r2SCAN meta-GGA run on amorphous oxide with a metal composition of In:Ga:Zn = 2:1:2, Zn atom (bonded to 4 O; 2.49 Å from the defect) at interstitial H (charge +1; as a hydroxyl; nearest metals Zn at 2.5 Å, Ga at 2.5 Å, Zn at 2.5 Å, In at 2.7 Å and In at 2.7 Å) (remark: not checked against measurements; a learned potential made the glass; includes a lasting rearrangement of the glass; without the cell's charged background, about 0.2 eV higher per unit of positive charge; with the core hole its sign may differ) finished: initial-state Zn 1s core-level binding energy shift relative to the Zn average in the defect-free film = -0.03 eV, defect-induced initial-state shift in the Zn 1s binding energy of the same atom = 0.29 eV
r2SCAN meta-GGA run on indium zinc oxide (amorphous, 1 In per 3 Zn), Zn atom (bonded to 4 O; 3.66 Å from the defect) (the higher in shift of 2 such) at interstitial H (charge +1; as a hydroxyl; nearest metals Zn at 2.3 Å, Zn at 2.4 Å, Zn at 2.5 Å, Zn at 2.8 Å and In at 3.3 Å) (remark: not checked against measurements; a learned potential made the glass; includes a lasting rearrangement of the glass; without the cell's charged background, about 0.2 eV higher per unit of positive charge; with the core hole its sign may differ) finished: initial-state Zn 1s core-level binding energy shift relative to the Zn average in the defect-free film = -0.06 eV, defect-induced initial-state shift in the Zn 1s binding energy of the same atom = -0.12 eV
r2SCAN meta-GGA run on gallium zinc oxide (amorphous, 1 Ga per 1 Zn), Zn atom (bonded to 4 O; to 5 O without the defect; 2.61 Å from the defect) at an O vacancy (charge +2; the missing O was bonded to 2 Ga and 2 Zn; nearest metals Ga at 1.8 Å, Ga at 2.0 Å, Zn at 2.1 Å, Zn at 2.6 Å and Zn at 3.4 Å) (remark: not checked against measurements; a learned potential made the glass; without the cell's charged background, about 0.2 eV higher per unit of positive charge; with the core hole its sign may differ) finished: initial-state Zn 1s core-level binding energy shift relative to the Zn average in the defect-free film = 0.35 eV, defect-induced initial-state shift in the Zn 1s binding energy of the same atom = 0.32 eV
r2SCAN meta-GGA run on amorphous In-Zn oxide (In:Zn = 1:2), Zn atom (bonded to 5 O; to 4 O without the defect; 2.47 Å from the defect) at interstitial H (charge -1; as a hydroxyl; nearest metals Zn at 2.5 Å, Zn at 2.5 Å, In at 2.7 Å, In at 2.9 Å and Zn at 3.0 Å) (remark: not checked against measurements; a learned potential made the glass; it may ionize in a larger cell; metals trap two of the electrons, and in HSE06 such forms are almost never as stable as charge +1; includes a lasting rearrangement of the glass; without the cell's charged background, about 0.2 eV higher per unit of positive charge; with the core hole its sign may differ) finished: initial-state Zn 1s core-level binding energy shift relative to the Zn average in the defect-free film = 0.24 eV, defect-induced initial-state shift in the Zn 1s binding energy of the same atom = 0.12 eV
r2SCAN meta-GGA run on gallium zinc oxide (amorphous, 1 Ga per 2 Zn), Zn atom (bonded to 4 O; 3.40 Å from the defect) at interstitial H (charge -1; as a hydroxyl; nearest metals Zn at 2.2 Å, Zn at 2.4 Å, Zn at 2.4 Å, Zn at 2.4 Å and Zn at 2.7 Å) (remark: not checked against measurements; a learned potential made the glass; metals trap two of the electrons, and in HSE06 such forms are almost never as stable as charge +1; includes a lasting rearrangement of the glass; without the cell's charged background, about 0.2 eV higher per unit of positive charge; with the core hole its sign may differ) finished: initial-state Zn 1s core-level binding energy shift relative to the Zn average in the defect-free film = -0.51 eV, defect-induced initial-state shift in the Zn 1s binding energy of the same atom = -0.42 eV
r2SCAN meta-GGA run on amorphous InGaZnO4 cooled from the melt at 3 K/ps, Zn atom (bonded to 5 O; 3.85 Å from the defect) at an O vacancy (charge +2; the missing O was bonded to 1 Ga and 2 Zn; nearest metals Zn at 2.1 Å, Ga at 2.1 Å, Zn at 2.9 Å, In at 2.9 Å and Ga at 3.1 Å) (remark: not checked against measurements; a learned potential made the glass; includes a lasting rearrangement of the glass; without the cell's charged background, about 0.2 eV higher per unit of positive charge; with the core hole its sign may differ) finished: initial-state Zn 1s core-level binding energy shift relative to the Zn average in the defect-free film = 0.14 eV, defect-induced initial-state shift in the Zn 1s binding energy of the same atom = -0.04 eV
r2SCAN meta-GGA run on indium zinc oxide (amorphous, 1 In per 5 Zn), Zn atom (bonded to 4 O; 3.35 Å from the defect) (the higher in shift of 2 such) at an O vacancy (charge 0; the missing O was bonded to 2 In and 2 Zn; nearest metals In at 1.7 Å, Zn at 1.9 Å, Zn at 2.1 Å, In at 2.9 Å and Zn at 3.2 Å) (remark: not checked against measurements; a learned potential made the glass; it may ionize in a larger cell; with the core hole its sign may differ) finished: initial-state Zn 1s core-level binding energy shift relative to the Zn average in the defect-free film = 0.10 eV, defect-induced initial-state shift in the Zn 1s binding energy of the same atom = 0.13 eV
r2SCAN meta-GGA run on amorphous oxide with a metal composition of In:Ga:Zn = 1:1:4, Zn atom (bonded to 4 O; 2.60 Å from the defect) at interstitial H (charge -1; as a hydroxyl; nearest metals Zn at 2.3 Å, Zn at 2.5 Å, Zn at 2.5 Å, Zn at 2.6 Å and Ga at 2.9 Å) (remark: not checked against measurements; a learned potential made the glass; it may ionize in a larger cell; metals trap two of the electrons, and in HSE06 such forms are almost never as stable as charge +1; includes a lasting rearrangement of the glass; without the cell's charged background, about 0.2 eV higher per unit of positive charge; with the core hole its sign may differ) finished: initial-state Zn 1s core-level binding energy shift relative to the Zn average in the defect-free film = 0.36 eV, defect-induced initial-state shift in the Zn 1s binding energy of the same atom = 0.09 eV